DFT results

crystal & space group & case & method & remark & result \\
\hline
Mn$_{3}$Co$_{4}$Pt intermetallic & P$\bar{4}$m2 & Ru-on-Co substitution (site 2 of 3), substituted fraction x = 1/16 & r²SCAN & doubtful & largest spin moment on one atom 3.937 μB \\
hafnium tin platinum selenide HfSnPt$_{2}$Se$_{8}$ & P2/m & Fe-on-Pt substitution (site 2 of 2), substituted fraction x = 1/4 & MS2 & doubtful: it includes the strain energy of another functional's geometry & substitution energy 0.35 eV \\